Compound	Symmetry	System	Functional	Remark	Maximum long-time d-shell magnetic moment in the paramagnetic phase [μB]	max. instantaneous d moment [μB]
CaRuO4	I41	neutral Cu interstitial, 24-atom cell	PBEsol+DMFT	doubtful: the run may have ended in a false, metastable or unconverged electronic or spin state	1.454	2.070